a free-standing (001) film of 6 cation layers cut from antipolar orthorhombic (Pbca) HfO2, indexed on a 10.0 × 5.2 × 5.0 Å cell, with 5 H2O taken up on each face per 52 Å² cell by LDA on r2SCAN+rVV10 geometries (remark: the same calculation in r2SCAN+rVV10 missed its lab check; the bare film is only metastable) -> ΔE_ads per H₂O vs. the bare slab (exothermic if negative) -1.726 eV
unsupported (001) nanosheet comprising 6 cationic layers of orthorhombic Pca21-Hf₀.₅Zr₀.₅O₂, polar axis c, Hf and Zr in alternate planes, with 1 HCl taken up on each face per 26 Å² cell, faces named by its polarization as cut by r2SCAN+rVV10 (remark: not checked against measurements; the film left that phase as it relaxed, and what it became depends on the search; rough, as the bare film leaves this phase) -> ΔE_ads per HCl vs. the bare slab (exothermic if negative) -2.141 eV